Cu2CoTi3S8 (R-3m) was studied in r2SCAN, where its elastic constant (C11) equals 154 GPa, its elastic constant (C12) equals 70.5 GPa, its elastic constant (C13) equals 69.9 GPa, its elastic constant (C33) equals 174 GPa, its elastic constant (C44) equals 32.3 GPa and its elastic constant (C14) equals 5.0 GPa.

Within r2SCAN, Cu4Au3Zn (Immm) is found to have an elastic constant (C11) of 173 GPa, an elastic constant (C12) of 140 GPa, an elastic constant (C13) of 134 GPa, an elastic constant (C22) of 200 GPa, an elastic constant (C23) of 131 GPa and an elastic constant (C33) of 192 GPa.

Within r2SCAN, LaMg2Cu9 (P6_3/mmc) is found to have an elastic constant (C11) of 164 GPa, an elastic constant (C12) of 75.6 GPa, an elastic constant (C13) of 74.8 GPa, an elastic constant (C33) of 175 GPa and an elastic constant (C44) of 42.6 GPa.

SrHBr (P4/nmm) was studied in r2SCAN, where its elastic constant (C11) equals 72.3 GPa, its elastic constant (C12) equals 22.0 GPa, its elastic constant (C13) equals 27.0 GPa, its elastic constant (C33) equals 40.0 GPa, its elastic constant (C44) equals 26.8 GPa and its elastic constant (C66) equals 29.3 GPa.

Within r2SCAN, Ti4BN2 (Cmcm) is found to have an elastic constant (C11) of 403 GPa, an elastic constant (C12) of 158 GPa, an elastic constant (C13) of 126 GPa, an elastic constant (C22) of 388 GPa, an elastic constant (C23) of 151 GPa and an elastic constant (C33) of 432 GPa.

Sr2CuP2 (C2/m) was studied in r2SCAN, where its elastic constant (C44) equals 41.3 GPa, its elastic constant (C55) equals 52.3 GPa, its elastic constant (C66) equals 30.2 GPa, its elastic constant (C15) equals -10.3 GPa, its elastic constant (C25) equals 2.0 GPa and its elastic constant (C35) equals -1.4 GPa.

Y2Al2Ge3 (C2/m) was studied in r2SCAN, where its elastic constant (C46) equals 14.4 GPa.

Within r2SCAN, ScMgAuIn (F-43m) is found to have an elastic constant (C11) of 96.3 GPa, an elastic constant (C12) of 76.3 GPa and an elastic constant (C44) of 54.3 GPa.

Within r²SCAN+rVV10, AlPS4 (P222) is found to have an elastic constant (C44) of 6.5 GPa, an elastic constant (C55) of 5.5 GPa and an elastic constant (C66) of 0.2 GPa.

Within r2SCAN, Sc3Se4 (Cmmm) is found to have an elastic constant (C44) of 39.6 GPa, an elastic constant (C55) of 55.0 GPa and an elastic constant (C66) of 38.1 GPa.

Within r2SCAN, pyrite-type tin(IV) oxide is found to have an elastic constant (C11) of 377 GPa, an elastic constant (C12) of 156 GPa and an elastic constant (C44) of 122 GPa.

Within r2SCAN, Th5Sn3 (P63/mcm) is found to have an elastic constant (C11) of 138 GPa, an elastic constant (C12) of 66.0 GPa, an elastic constant (C13) of 35.0 GPa, an elastic constant (C33) of 139 GPa and an elastic constant (C44) of 32.8 GPa.

Within r2SCAN, Sc4Cu3Ag (P4/mmm) is found to have an elastic constant (C11) of 136 GPa, an elastic constant (C12) of 71.7 GPa, an elastic constant (C13) of 72.9 GPa, an elastic constant (C33) of 136 GPa, an elastic constant (C44) of 51.4 GPa and an elastic constant (C66) of 47.3 GPa.

V3Mo3Sn2 (R32) was studied in r2SCAN, where its elastic constant (C11) equals 327 GPa, its elastic constant (C12) equals 139 GPa, its elastic constant (C13) equals 151 GPa, its elastic constant (C33) equals 314 GPa, its elastic constant (C44) equals 111 GPa and its elastic constant (C14) equals 22.1 GPa.

MgV3O8 (C2/c) was studied in r²SCAN+U, where its elastic constant (C11) equals 192 GPa, its elastic constant (C12) equals 110 GPa, its elastic constant (C13) equals 69.5 GPa, its elastic constant (C22) equals 191 GPa, its elastic constant (C23) equals 60.3 GPa and its elastic constant (C33) equals 135 GPa.

silver fluorophosphate (C2/c) was studied in r2SCAN, where its elastic constant (C44) equals 7.3 GPa, its elastic constant (C55) equals 9.8 GPa, its elastic constant (C66) equals 12.1 GPa, its elastic constant (C15) equals 2.0 GPa, its elastic constant (C25) equals -0.7 GPa and its elastic constant (C35) equals 0.7 GPa.

La5Zn2Sn5 (C2/m) was studied in r2SCAN, where its elastic constant (C44) equals 30.7 GPa, its elastic constant (C55) equals 16.5 GPa, its elastic constant (C66) equals 44.1 GPa, its elastic constant (C15) equals -0.3 GPa, its elastic constant (C25) equals -15.7 GPa and its elastic constant (C35) equals 6.9 GPa.

Within r2SCAN, V2Mn3 (I4/mmm) is found to have an elastic constant (C11) of 192 GPa, an elastic constant (C12) of 48.9 GPa, an elastic constant (C13) of 35.1 GPa, an elastic constant (C33) of 256 GPa, an elastic constant (C44) of 71.7 GPa and an elastic constant (C66) of 87.3 GPa.

Within r²SCAN+U, VWO4 (P-1) is found to have an elastic constant (C24) of -14.9 GPa, an elastic constant (C25) of 0.1 GPa, an elastic constant (C26) of 20.7 GPa, an elastic constant (C34) of -6.0 GPa, an elastic constant (C35) of -0.7 GPa and an elastic constant (C36) of 2.4 GPa.

C11b FeAl2 was studied in r2SCAN, where its elastic constant (C11) equals 228 GPa, its elastic constant (C12) equals 47.2 GPa, its elastic constant (C13) equals 90.9 GPa, its elastic constant (C33) equals 227 GPa, its elastic constant (C44) equals 180 GPa and its elastic constant (C66) equals 145 GPa.

barium disilicate (C2/c) was studied in r2SCAN, where its elastic constant (C46) equals -0.7 GPa.

Within r²SCAN+U, GaV3O8 (Cm) is found to have an elastic constant (C46) of -3.0 GPa.

CaPdSi (P2_1/c) was studied in r2SCAN, where its elastic constant (C46) equals 6.6 GPa.

SrMo2O2(P2O7)2 (P2_1/c) was studied in r²SCAN+U, where its elastic constant (C11) equals 137 GPa, its elastic constant (C12) equals 68.4 GPa, its elastic constant (C13) equals 53.2 GPa, its elastic constant (C22) equals 145 GPa, its elastic constant (C23) equals 52.0 GPa and its elastic constant (C33) equals 115 GPa.